Ni3Zn2B in C2/m | WC | density of electronic states g(E) within roughly 0.4 eV on either side of the Fermi level 0.409 states/eV per atom
HfZrIrCo in F-43m | HSE06 (remark: not the ground state) | density of electronic states g(E) within roughly 0.4 eV on either side of the Fermi level 0.346 states/eV per atom | spin polarization ratio near the Fermi energy 50.70 % | maximum spin magnetic moment on a single atom 1.897 μB
Hf₇ZrC₄S₂O₂ in Pm, monoclinic | r2SCAN | density of electronic states g(E) within roughly 0.4 eV on either side of the Fermi level 0.246 states/eV per atom | formation energy referenced to the R3̄m phases of Zr₄C₂SO and Hf₄C₂SO -3.309 meV/atom
intermetallic Ti₄V₂PdAu in Pm, monoclinic | HSE12s | density of electronic states g(E) within roughly 0.4 eV on either side of the Fermi level 0.606 states/eV per atom
TaNbW2 in Pmmm, neutral Nb vacancy, 32-atom cell | PBEsol | density of electronic states g(E) within roughly 0.4 eV on either side of the Fermi level 0.717 states/eV per atom
TaSn₃S₈ (tantalum tin sulfide) in P2/m, monoclinic, selenium substitutional on sulfur (SeS) (site 1 of 4), 1 out of 16 | rVV10 | density of electronic states g(E) within roughly 0.4 eV on either side of the Fermi level 0.172 states/eV per atom
HfNb₂B₄ (hafnium niobium boride) in Immm, orthorhombic | AM05 | density of electronic states g(E) within roughly 0.4 eV on either side of the Fermi level 0.179 states/eV per atom
In₄SbSe₃ in I4/mmm, tetragonal | r2SCAN+SOC | density of electronic states g(E) within roughly 0.4 eV on either side of the Fermi level 0.323 states/eV per atom
Nb₃S₄ (niobium sulfide) in P6₃/m, hexagonal, carbon substitutional on sulfur (CS) (4-fold site), 6.25% C substitution | r2SCAN | density of electronic states g(E) within roughly 0.4 eV on either side of the Fermi level 0.326 states/eV per atom
intermetallic PdAu₆Sn in P6̄m2, hexagonal | AM05 | density of electronic states g(E) within roughly 0.4 eV on either side of the Fermi level 0.318 states/eV per atom
intermetallic MgYScAl in F4̄3m, cubic, neutral magnesium vacancy defect (VMg), cell size N_atoms = 32 | r2SCAN | density of electronic states g(E) within roughly 0.4 eV on either side of the Fermi level 0.657 states/eV per atom
intermetallic CaMn₄Al₈ in I4/mmm, tetragonal | AM05 (remark: not the ground state; doubtful) | density of electronic states g(E) within roughly 0.4 eV on either side of the Fermi level 0.759 states/eV per atom
Hf₃PTe₃ in P2₁/m, monoclinic | PBEsol | density of electronic states g(E) within roughly 0.4 eV on either side of the Fermi level 0.378 states/eV per atom | G_H 45.40 GPa | E_Hill 110.8 GPa | VRH Poisson's ratio 0.220 | longitudinal acoustic velocity (polycrystalline average) 3.648 km/s | S-wave velocity of the polycrystalline material 2.186 km/s
Ta₁₄AuS₂ (tantalum gold sulfide) in R3̄, rhombohedral | HSE06 | density of electronic states g(E) within roughly 0.4 eV on either side of the Fermi level 0.497 states/eV per atom
intermetallic NbRh in P2/m, monoclinic, gold substitutional on rhodium (AuRh) (site 2 of 2), 1 out of 12 | AM05 | density of electronic states g(E) within roughly 0.4 eV on either side of the Fermi level 0.919 states/eV per atom
intermetallic Ag₅Cu₂Al₇ in P6̄m2, hexagonal, silicon substitutional on aluminum (SiAl) (site 1 of 4), 3.57% Si substitution | r2SCAN | density of electronic states g(E) within roughly 0.4 eV on either side of the Fermi level 0.246 states/eV per atom
intermetallic TiFeNiAl in F4̄3m, cubic, neutral titanium vacancy defect (VTi), cell size N_atoms = 32 | r2SCAN | density of electronic states g(E) within roughly 0.4 eV on either side of the Fermi level 0.466 states/eV per atom | spin polarization ratio near the Fermi energy 21.59 % | net spin magnetisation per cell 12.07 μB | maximum spin magnetic moment on a single atom 2.412 μB
TiVC (titanium vanadium carbide) in I4̄2d, tetragonal | v2-sregTM | density of electronic states g(E) within roughly 0.4 eV on either side of the Fermi level 0.554 states/eV per atom
GdH₃ (gadolinium hydride) in P3̄c1, trigonal | HISS | density of electronic states g(E) within roughly 0.4 eV on either side of the Fermi level 0.004 states/eV per atom | maximum spin magnetic moment on a single atom 6.896 μB
Cr₂NiB₂ (chromium nickel boride) in Immm, orthorhombic, cobalt substitutional on nickel (CoNi), 1 out of 7 | r2SCAN | density of electronic states g(E) within roughly 0.4 eV on either side of the Fermi level 0.599 states/eV per atom
YCo3Ga2 in P6/mmm, La substituting for Y (6-fold site), 1 in 6 | HSE12 | density of electronic states g(E) within roughly 0.4 eV on either side of the Fermi level 0.299 states/eV per atom | spin polarization ratio near the Fermi energy -8.58 % | net spin magnetisation per cell 28.1 μB | maximum spin magnetic moment on a single atom 2.024 μB
La2ScPt4Ga3 in P-4m2 | HSE06 | density of electronic states g(E) within roughly 0.4 eV on either side of the Fermi level 0.526 states/eV per atom
Heusler TiCo₂Al in Fm3̄m, cubic, strontium substitutional on titanium (SrTi), 1 out of 8 | rev-vdW-DF2 | density of electronic states g(E) within roughly 0.4 eV on either side of the Fermi level 0.630 states/eV per atom | spin polarization ratio near the Fermi energy 27.19 % | net spin magnetisation per cell 5.342 μB | maximum spin magnetic moment on a single atom 0.423 μB
phi-AgIn₂, ruthenium substitutional on indium (RuIn), 25% Ru substitution | HISS | density of electronic states g(E) within roughly 0.4 eV on either side of the Fermi level 0.371 states/eV per atom
KV2Cl6 in P-31m | r2SCAN | density of electronic states g(E) within roughly 0.4 eV on either side of the Fermi level 0.498 states/eV per atom | spin polarization ratio near the Fermi energy 100 % | maximum spin magnetic moment on a single atom 2.290 μB
HfWSi2C4 in P3m1, In substituting for Si (site 1 of 2), 1 in 8 | r2SCAN | density of electronic states g(E) within roughly 0.4 eV on either side of the Fermi level 0.322 states/eV per atom
intermetallic CaMg₂Au₂ in P4/mmm, tetragonal, neutral gold antisite on the calcium site (AuCa), cell size N_atoms = 30 | PBEsol (remark: doubtful: the cell's symmetry or starting geometry may have kept it from a lower structure) | density of electronic states g(E) within roughly 0.4 eV on either side of the Fermi level 0.425 states/eV per atom
L12 ZrAl₃ in Pm3̄m, cubic, tantalum substitutional on zirconium (TaZr), 1 out of 8 | HSE06 | density of electronic states g(E) within roughly 0.4 eV on either side of the Fermi level 0.386 states/eV per atom
Ti₅NbC₃N₃ in P3m1, trigonal | PBEsol | density of electronic states g(E) within roughly 0.4 eV on either side of the Fermi level 0.336 states/eV per atom
Ta₂NbWS₈ (tantalum niobium tungsten sulfide) in P3m1, trigonal | r2SCAN+SOC | density of electronic states g(E) within roughly 0.4 eV on either side of the Fermi level 0.481 states/eV per atom
ZrMoCN in P3, trigonal, tin substitutional on zirconium (SnZr) (3-fold site), 1 out of 9 | r2SCAN | density of electronic states g(E) within roughly 0.4 eV on either side of the Fermi level 0.388 states/eV per atom
intermetallic Hf₃TiIr₁₂ in P4/mmm, tetragonal, neutral iridium vacancy defect (VIr) (site 1 of 5), cell size N_atoms = 32 | TM | density of electronic states g(E) within roughly 0.4 eV on either side of the Fermi level 0.775 states/eV per atom